Simulation summary

Ti8CN3 (Cmmm), nitrogen-site oxygen (site 2 of 2), site fraction 1/6
functional: MACE-MPA-0 (machine-learned potential)
substitution energy: -1.63 eV

GeSi5N8 (Pm), neutral nitrogen vacancy (site 5 of 8), supercell size: 28 atoms
functional: TPSS
remark: doubtful
net spin moment of the cell: 0.500 μB
largest spin moment on one atom: 0.077 μB

Ag2Na3Cl5 (010) surface (Immm), slab thickness = 5.5 Å
functional: DFT (PBE)
ionization energy: 5.33 eV

Zn3Mg2O5 (Imm2), magnesium-site indium, site fraction 1/6
functional: r2SCAN meta-GGA
lattice constant a: 3.266 Å
lattice constant b: 16.30 Å
lattice constant c: 4.563 Å
mean distance from the doped site to its 4 nearest neighbours: 2.102 Å
change in volume per atom: 2.887 %

MnP-type molybdenum monoarsenide (001) surface (Pnma), slab thickness = 9.6 Å
functional: PW91
density of states within about 0.2 eV of the Fermi level: 0.852 states/eV per atom

NbHfCN (R3m), neutral carbon-on-nitrogen antisite, supercell size: 28 atoms, reference: pure elements
functional: PET-OMat-S (machine-learned potential)
defect formation energy: 1.33 eV

PtRbCsCl6 (F-43m)
functional: DFT (PBE)
volume: 31.3 Å³/atom

Sn2TiZr (Pmn21)
functional: DFT (PBE)
theoretical band gap: 0.00 eV

Al2CuNiPt (11-20) surface (P3m1), slab thickness = 6.1 Å
functional: DFT (PBE)
density of states within about 0.2 eV of the Fermi level: 0.450 states/eV per atom

1T-HfSe2 (P-3m1), sheet, 1 layer
functional: r2SCAN+D3(BJ)
electron affinity: 4.91 eV

TaTiGe2Si2 (100) surface (C2), slab thickness = 8.5 Å
functional: vdW-DF
density of states within about 0.2 eV of the Fermi level: 0.611 states/eV per atom

BiSbTe3 (R3m), free-standing 2D crystal, 1L nanosheet
functional: HSE06@PBE
remark: doubtful
ionization energy: 5.22 eV